rhombohedral SnIn₅Ni₆ (R32)
functional: SevenNet-l3i5 (machine-learned potential)
V/N: 17.7 Å³/atom